First-principles data

crystal	space group	case	functional	remark	result
Sn₃Sb₂As	I4/mmm, tetragonal	-	GGA-PBEsol	-	N(E) within ~0.4 eV of EF 0.464 states/eV per atom
Zn₂PtZr	F-43m, cubic	-	SevenNet-l3i5 (machine-learned potential)	-	lowest optical-branch frequency at the BZ center (negative for an imaginary mode) 55.34 cm⁻¹
SnAuLaCa	F-43m, cubic	substitutional Pb impurity at the Sn site, sublattice concentration 1/8	GGA-PBEsol	-	ΔE_sub 0.30 eV
TiSi	Cmmm, orthorhombic	neutral Si vacancy, Ti-rich case, periodic cell with 32 atoms	r2SCAN+rVV10	-	defect formation enthalpy ΔHf 0.87 eV
L12 Pt3Ag	Pm-3m	(311) surface, 4.8 Å film	HSE	doubtful: it includes the strain energy of another functional's geometry	surface formation energy 1.69 J m-2
Ni₄PdTi	F-43m, cubic	substitutional Au impurity at the Pd site, sublattice concentration 1/4	r²SCAN	-	a 6.605 Å; average bond length at the dopant site (16 nearest neighbors) 2.784 Å; relative change in volume per atom 0.604 %
CaYIr2Ga	Imm2	-	r2SCAN+D3(BJ)	-	calculated bandgap energy 0.00 eV
Au₂Ti	I4/mmm, tetragonal	(101) slab, d_slab = 9.5 Å	HISS	-	N(E) within ~0.2 eV of EF 0.299 states/eV per atom; DOS spin polarization near EF -6.64 %; maximum local spin moment 1.268 Bohr magnetons
ordered Mg₀.₅Zn₀.₅S	Cm, monoclinic	-	GGA-PBEsol	-	formation enthalpy -1.10 eV/atom
V₃Ti₅C₂N₂	Cm, monoclinic	-	DFT-LDA	-	N(E) within ~0.4 eV of EF 0.595 states/eV per atom
Bi₂OS₂	P4/nmm, tetragonal	substitutional C impurity at the S site (4-fold site), 12.5% C doping	DSH	doubtful	total magnetic moment per cell 2 Bohr magnetons; maximum local spin moment 1.475 Bohr magnetons
corundum-type In₂S₃	-	(11-20) slab, d_slab = 13.1 Å	HSE	-	surface formation energy 0.49 J m-2
WZrN	P4/nmm, tetragonal	neutral Zr vacancy, 24-atom simulation cell	r2SCAN+D3(BJ)-ATM	-	N(E) within ~0.4 eV of EF 0.745 states/eV per atom
AlSrBa₂O	P4/mmm, tetragonal	-	HISS	-	N(E) within ~0.4 eV of EF 0.495 states/eV per atom; G_VRH 23.65 GPa; E_VRH 58.57 GPa; elastic constant C11 60.60 GPa; elastic constant C12 14.08 GPa; elastic constant C13 30.65 GPa
ZrTiCu	P4/nmm	(100) surface, 6.1 Å film	MACE-MPA-0 (machine-learned potential)	-	surface formation energy 1.81 J m-2
AlFe₈Ti₃	R3m, rhombohedral	neutral Ti vacancy (next to 12 Fe and 4 Ti), 36-atom simulation cell	GGA-PBEsol	doubtful	N(E) within ~0.4 eV of EF 0.915 states/eV per atom; DOS spin polarization near EF -2.08 %; total magnetic moment per cell 31.38 Bohr magnetons; maximum local spin moment 1.646 Bohr magnetons
NbAlSc₂O₇	Cm, monoclinic	(010) slab, d_slab = 4.4 Å	HSE	-	calculated bandgap energy 5.00 eV
CdZnBa₂O₂S₂	Cm, monoclinic	-	BLYP	-	calculated bandgap energy 2.25 eV
SmS₂	P2₁/c, monoclinic	-	GGA-PBEsol	-	magnetic moment per atom 1.71 μ_B/atom
Ga₆InAlTe₆Se₂	Cm, monoclinic	-	rev-vdW-DF2	doubtful: the gap is so narrow that the bands may be inverted	average electron effective mass 0.31 mₑ
RuTi₂B₂	P4/mbm, tetragonal	(100) slab, d_slab = 5.8 Å	mBEEF	-	work function φ 3.84 eV
PtLaMg	P4/nmm, tetragonal	-	r²SCAN	-	N(E) within ~0.4 eV of EF 0.646 states/eV per atom
MoVTi₂C₄	R3m, rhombohedral	(11-20) slab, d_slab = 6.0 Å	HSE12s	doubtful: it includes the strain energy of another functional's geometry	surface formation energy 3.30 J m-2
NiSe	P-3m1, trigonal	neutral Ni vacancy, Ni-rich case, periodic cell with 36 atoms	r2SCAN+rVV10	-	defect formation enthalpy ΔHf 1.04 eV
Bi₂Te₃	R3m, rhombohedral	two-dimensional crystal, 2-layer	DFT-LDA	-	cleavage energy 0.28 J m-2
GaSiTe4	I-4	Zn substituting for Ga, 1 in 8	GGA-PBEsol	-	ΔE_sub 0.32 eV
CaI₂	R-3m, rhombohedral	two-dimensional crystal, 4-layer	GGA-PBEsol	-	electron affinity 3.03 eV
Pt₃S₂Te₃Se	-	two-dimensional crystal	r²SCAN	doubtful	IP 5.16 eV
InPd₂Pu₂	P4/mbm, tetragonal	(101) slab, d_slab = 3.5 Å	DFT-LDA	not the ground state	N(E) within ~0.2 eV of EF 5.175 states/eV per atom; DOS spin polarization near EF 91.14 %; maximum local spin moment 5.362 Bohr magnetons
Cu₃AgLa₂As₄	C222, orthorhombic	substitutional Zn impurity at the As site (site 2 of 3), sublattice concentration 1/12	HSE	doubtful: it includes the strain energy of another functional's geometry	ΔE_sub 0.28 eV
PdBaGe	P2₁3, cubic	(001) slab, d_slab = 13.5 Å	r²SCAN	-	surface formation energy 0.91 J m-2
MnFe2Si	Fm-3m	-	PBEsol+DMFT	-	largest local d moment surviving at long times in the paramagnet 2.664 Bohr magnetons; largest instantaneous d-shell magnetic moment 3.010 Bohr magnetons